Calculated properties

N occupying the oxygen site in a-InGaZnO4, oxygen site, original nearest neighbors: Ga 1.83 Å, Zn 1.93 Å, Zn 1.96 Å / hybrid DFT (HSE06) (remark: a learned potential made the glass; not checked against measurements, and a related check on crystals missed; a single hole may be bound too weakly; one site in one model; includes a lasting rearrangement of the glass) / (+1/0) charge transition level below the CBM: 1.44 eV / (+1/0) charge transition level above the VBM: 1.14 eV